First-principles data

Compound, Space group, Functional, Result
Ba2MgAsP, "Cmc2_1, no. 36", r2SCAN+rVV10, barium phonon band centre 87 cm-1; magnesium phonon band centre 217 cm-1; arsenic phonon band centre 129 cm-1; phosphorus phonon band centre 210 cm-1
La2RhCuAs2O2, "P-4m2, no. 115", r2SCAN, lanthanum phonon band centre 128 cm-1; rhodium phonon band centre 131 cm-1; copper phonon band centre 125 cm-1; arsenic phonon band centre 158 cm-1; oxygen phonon band centre 353 cm-1
Zr2CuGe4, "Cmcm, no. 63", r2SCAN, zirconium phonon band centre 175 cm-1; copper phonon band centre 159 cm-1; germanium phonon band centre 167 cm-1
Ba2Sn3S8, "C2/m, no. 12", r2SCAN+rVV10, barium phonon band centre 87 cm-1; tin phonon band centre 134 cm-1; sulfur phonon band centre 225 cm-1